Simulation summary

Crystal, Case, Theory, Remark, Result
polar o-phase (Pca21) Hf0.5Zr0.5O2 (001) film with 12 layers of metal ions and vacuum on both sides, "polar c axis, alternating Hf/Zr planes, 1 × (F⁻ added to the positive face, O → F on the negative face) per 26 Å² surface cell", r2SCAN+rVV10, not checked against measurements, mean nearest-neighbor cation–anion distance in cation layer 7 from the polarization's positive face 2.140 angstrom; mean nearest-neighbor cation–anion distance in cation layer 8 from the polarization's positive face 2.140 angstrom; mean nearest-neighbor cation–anion distance in cation layer 9 from the polarization's positive face 2.140 angstrom; mean nearest-neighbor cation–anion distance in cation layer 10 from the polarization's positive face 2.141 angstrom; mean nearest-neighbor cation–anion distance in cation layer 11 from the polarization's positive face 2.141 angstrom; mean nearest-neighbor cation–anion distance in cation layer 12 from the polarization's positive face 2.095 angstrom
a free-standing (011) film of 8 cation layers cut from polar orthorhombic (Pca21) ZrO2, "polar axis c, with 2 × (O replaced by 2 F) on each face per 38 Å² cell", r2SCAN+rVV10, not checked against measurements; it may have no barrier to the lower form; only metastable, mean nearest-neighbor cation–anion distance in cation layer 7 from the polarization's positive face 2.130 angstrom; mean nearest-neighbor cation–anion distance in cation layer 8 from the polarization's positive face 2.060 angstrom
polar o-phase (Pca21) HfO2 (101) film with 8 layers of metal ions and vacuum on both sides, "polar axis along c, each face with 3 extra O in peroxide form per 36 Å² surface cell", r2SCAN+rVV10, not checked against measurements; it may have no barrier to the lower form; only metastable, mean nearest-neighbor cation–anion distance in cation layer 7 from the polarization's positive face 2.115 angstrom; mean nearest-neighbor cation–anion distance in cation layer 8 from the polarization's positive face 2.137 angstrom